Calculated properties

Cs3KS2 (P-4m2) was studied in PBEsol, where its average volume per atom equals 41 Å³ per atom.